compound, symmetry, theory, (ρλ)_max (worst transport axis) [×10⁻¹⁶ Ω m²]
Sc4CuAgGa2, R-3m, r2SCAN meta-GGA, 17.6